Simulation summary

| Formula | Symmetry | Method | Remark | Mixing energy relative to TaNbW₂Se₈ and TaNbW₂S₈ in the Pmm2 structure [meV/atom] |
|---|---|---|---|---|
| TaNbW₂Se₃S₅ | No. 6 | rev-vdW-DF2 | doubtful: it includes the strain energy of another functional's geometry | -2.688 |
| TaNbW2SeS7 | Pm | rev-vdW-DF2 | doubtful: it includes the strain energy of another functional's geometry | -2.632 |